Computed values

Formula	Space group	Case	measured	Theory	Remark	Result
tetragonal manganese cobalt germanide (Mn3Co4Ge)	I4/mmm, tetragonal	-	-	r²SCAN	-	unit-cell parameter a 4.016 Å; cell parameter along the c axis 11.39 Å; mass per unit volume 8.550 g/cm^3; average distance from each atom to its closest neighbor 2.455 Å; shortest Co nearest-neighbour distance 2.452 Å; first-shell Co bond distance (max.) 2.466 Å
zinc-blende AlP	F-43m	+0.5% biaxial strain in the (110) plane	-	r²SCAN	-	atomic volume 20.6 A^3/atom
tetragonal iridium diselenide	P42/mnm, tetragonal	-	-	PET-MAD-S 1.6 (machine-learned potential)	-	wavenumber of the lowest-lying optical phonon at the Brillouin zone centre (negative if imaginary) -74.04 cm-1
monoclinic In4Sb3P	Cm, monoclinic	+2% [001] uniaxial strain	-	r²SCAN	doubtful: differences from other cells or methods may come from unequal k-meshes, smearings or other settings; without LO-TO splitting	ω_max(Γ) 279 cm-1
tetragonal Y4MgAg intermetallic	P4/mmm, tetragonal	-	-	r2SCAN-L	doubtful: it includes the strain energy of another functional's geometry	E_f -0.10 eV atom⁻¹
cubic potassium hafnium ruthenium oxide (K2HfRuO6)	Fm-3m, cubic	-	-	PBEsol	doubtful	modulus of rigidity (Hill average) 105.4 GPa; Young's modulus (Voigt–Reuss–Hill average) 263.2 GPa; stiffness matrix element C11 386.9 GPa; stiffness matrix element C12 68.44 GPa; stiffness matrix element C44 79.47 GPa; Poisson's ratio (Hill) 0.249
tetragonal calcium indium selenide (CaInSe2)	P4/mmm, tetragonal	-	-	PBEsol	-	Θ_D (elastic) 230.8 K
Na2TiF6	P-62m	-	-	PBEsol	-	conduction-band effective mass 2.51 m_e
cubic Ti3Pt intermetallic	Pm-3n, cubic	-	-	PBEsol	-	electronic density of states near the Fermi level (within about 0.4 eV) 1.211 states/eV per atom
monoclinic Sc3BiSeTe5	Cm, monoclinic	-	-	r2SCAN+SOC	doubtful: it includes the strain energy of another functional's geometry	E_f -1.16 eV atom⁻¹
tetragonal magnesium copper aluminum selenide (Mg2CuAlSe4)	I-42m, tetragonal	-	-	HSE06	-	wavenumber of the lowest-lying optical phonon at the Brillouin zone centre (negative if imaginary) 66.88 cm-1
orthorhombic Nb2Cu3 intermetallic	Immm, orthorhombic	-	-	PBEsol	-	bulk elastic modulus 180 GPa
trigonal Sr3SSe2	P-3m1, trigonal	under an applied pressure of 1 GPa	-	M05	-	calculated band gap 4.29 eV
rock-salt strontium oxide	-	+1.2% (110) biaxial strain	unstrained SrO (NaCl type, Fm-3m): band gap 6.0 eV (approximate)	HSE12s	-	calculated band gap 4.97 eV
rhombohedral Ba2CuZn intermetallic	R3m, rhombohedral	under an applied pressure of 3 GPa	-	r²SCAN	without LO-TO splitting	ω_max(Γ) 163 cm-1
In2Ga2AlP5	I-4m2	on the lattice of In2Ga2AlAs5	-	HSE06	-	calculated band gap 1.46 eV